DFT results

| Compound | Symmetry | Theory | Electron effective mass m* [mₑ] |
|---|---|---|---|
| RbOH | Cmcm | PBE | 0.48 |